First-principles data

Crystal	System	Functional	Remark	Result
TiN(111) covered by a complete O layer continuing the N sublattice, with H on one third of the O atoms	reaction OH* + AcOH → OAc* + H2O (AcOH = acetic acid), surface cell area 0.93 nm², p = 10 Pa	transition-state theory on optB88-vdW//r2SCAN+rVV10	r2SCAN+rVV10 missed its lab check on sticking probabilities; a lower path may exist; the saddle may be that of another motion	common logarithm of the net per-site reaction rate in s⁻¹ at 150 °C, competition from other reactions ignored -20.2; common logarithm of the net per-site reaction rate in s⁻¹ at 250 °C, competition from other reactions ignored -16.5; common logarithm of the net per-site reaction rate in s⁻¹ at 350 °C, competition from other reactions ignored -14.0; common logarithm of the net per-site reaction rate in s⁻¹ at 450 °C, competition from other reactions ignored -12.1
He + Cd system (two neutral atoms in free space)	lowest state found, referenced to the free atoms	scalar-relativistic PBE0	not checked against measurements	interatomic potential energy U(r) at r = 0.07 Å 11191.8 eV; interatomic potential energy U(r) at r = 0.1 Å 6494.0 eV; interatomic potential energy U(r) at r = 0.125 Å 4479.8 eV; interatomic potential energy U(r) at r = 0.15 Å 3254.4 eV; interatomic potential energy U(r) at r = 0.2 Å 1926.8 eV; interatomic potential energy U(r) at r = 0.25 Å 1253.1 eV
a-HfO2 with a surface OH coverage of 6.7 per nm²	reaction O-H* + Hf(NMe2)4 → O-Hf(NMe2)3* + HNMe2 (Hf(NMe2)4 = tetrakis(dimethylamido)hafnium) at a full inhibitor layer of (dimethylamino)trimethylsilane (bound by SiMe3(NMe2) + H* → SiC3H9* + C2H7N; 2.5 per nm²), less one molecule per cell,, supercell area of 1.19 nm²	rev-vdW-DF2//r2SCAN+rVV10	not checked against measurements; one patch of a glass that a learned potential made	E(adsorbed products) − E(separated reactants) -1.00 eV; ΔE_rxn (separated reactants → separated products) -1.15 eV
Sr + Ta system (two neutral atoms in free space)	head-on impact, CM-frame energies, lowest electronic state obtained	scalar-relativistic ωB97M-V	not checked against measurements; lacks spin-orbit coupling, which matters here	classical turning point at 1 eV 2.394 Å; classical turning point at 3 eV 2.074 Å; classical turning point at 10 eV 1.754 Å; classical turning point at 30 eV 1.484 Å; classical turning point at 100 eV 1.190 Å